Calculated properties

HSE06 predicts that Cu12NbTi2 (I4/m, tetragonal) (remark: doubtful: it includes the strain energy of another functional's geometry) has an enthalpy of mixing ΔH_mix from the I4/m end members NbCu4 and TiCu4 of 8.017 meV per atom.